Compound & System & Functional & Fe–N(ligand amine) distance (mean) [angstrom] & Average Fe–OH bond length [angstrom] & Mean iron–oxygen distance for inner-sphere water ligands [angstrom] & nHB donated to outer-shell waters & Number of H-bonds accepted by the solute from the outer waters \\
\hline
aqueous [Fe(C6H19N4)(OH)(H2O)2]³⁺ & octahedral, sextet, ligand bound by 3 amine N, protonated at amine N; ligand, in any protonation state: triethylenetetramine & B3LYP-D4/C-PCM with 12 explicit outer waters & 2.200 & 1.892 & 2.082 & 10 & 2 \\